First-principles data

crystal  case  method  remark  result
reaction of SiHCl(NH<sub>2</sub>)<sub>2</sub> with NH<sub>3</sub> to form SiH(NH<sub>2</sub>)<sub>3</sub> and HCl in the gas phase  -  transition-state theory with Eckart tunneling on ωB97M-V//ωB97X-D3(BJ)  this method missed its lab check on rates  log10 of the reaction probability per collision (100 °C, high-pressure limit) -8.7; log10 of the reaction probability per collision (200 °C, high-pressure limit) -8.0; log10 of the reaction probability per collision (300 °C, high-pressure limit) -7.6; log10 of the reaction probability per collision (400 °C, high-pressure limit) -7.2
Ba-doped polar orthorhombic Hf<sub>0.5</sub>Zr<sub>0.5</sub>O<sub>2</sub> (Pca2₁) with Ba on 3.12% of cation sites and charge-compensating vacancies on 1.56% of O sites  ε<sub>xx</sub> = ε<sub>yy</sub> = +3% referred to the polar phase's (111) plane, this phase's own lowest-energy orientation, one SQS realization, Zr<sub>16</sub>Hf<sub>15</sub>BaO<sub>63</sub>  r2SCAN meta-GGA  not checked against measurements  energy relative to the polar Pca21 film 0.0 meV per formula unit
4H-SiC  Sc–P defect pair (Sc<sub>Si</sub>–P<sub>Si</sub>), 4H polytype, charge +1, spin 1/2, on the quasi-cubic site of Si and the quasi-cubic site of Si, about C1 symmetry, nucleus: Sc with 5 C at 2.09 to 2.93 Å, part of the defect, 2.15 Å from the atom with the most spin  HSE06 hybrid DFT  not checked against measurements  quadrupole coupling eQVzz/h of ⁴⁵Sc -12.3 MHz; field-gradient asymmetry η 0.52
monolayer GaSe-type AlTe on a polar α-In<sub>2</sub>Se<sub>3</sub>-type In<sub>2</sub>S<sub>3</sub> monolayer  GaSe-type AlTe on the fourfold side of the polar layer, 1×1 on 1×1, polar layer strained, dipole pointing toward it  r2SCAN+rVV10  not checked against measurements  valence band offset (GaSe-type AlTe's edge minus the polar layer's) 0.203 eV; valence band edge of GaSe-type AlTe relative to the vacuum below the polar layer -7.144 eV
bare α-Al2O3(0001)  gain peak (mostly the C-H stretch of CH3 bonded to Si) in the infrared difference spectrum (after less before, reacting groups only, field normal to the surface, 20 cm-1 line width) of the step SiMe3Cl → SiMe3* + Cl*, 1.4 nm² cell  r2SCAN+rVV10  such values missed their lab check in r2SCAN+rVV10; other bonds also changed, which the equation doesn't show; the product may have lower forms  harmonic wavenumber 2844 cm-1
amorphous GaZnO_x (Ga/Zn = 5/1)  O atom (bonded to 2 Ga and 1 Zn; 3.53 Å from the defect) at interstitial H (charge +1; as a hydroxyl; nearest metals Ga at 2.5 Å, Ga at 2.5 Å, Ga at 2.8 Å, Zn at 3.1 Å and Zn at 3.3 Å)  r2SCAN meta-GGA  not checked against measurements; a learned potential made the glass; without the cell's charged background, about 0.2 eV higher per unit of positive charge; with the core hole its sign may differ  initial-state O 1s binding-energy shift (relative to its element's mean in the defect-free film) 0.00 eV; initial-state O 1s binding-energy shift (relative to the same atom without the defect) 0.43 eV
wurtzite AlN co-doped with Zn (8.33% of cation sites) and Zr (8.33% of cation sites)  (0001) film, equibiaxial strain -1%, one SQS realization (Al<sub>40</sub>Zn<sub>4</sub>Zr<sub>4</sub>N<sub>48</sub>), lowest unconstrained path found for polarization switching in 48 f.u.  DFT-LDA  not checked against measurements  switching barrier 88.8 meV per formula unit
rutile GeO<sub>2</sub>  Ag dopant on a Ge site, charge -1, spin 1, about D2h symmetry, nucleus: Ge with 6 O at 1.82 to 1.92 Å, 3.46 Å from the atom with the most spin, mean of 4 alike  HSE06 hybrid DFT  the isotropic part lacks core polarization  principal ⁷³Ge hyperfine value (smallest in size) -0.64 MHz; principal ⁷³Ge hyperfine value (middle in size) -0.66 MHz; principal ⁷³Ge hyperfine value (largest in size) -1.21 MHz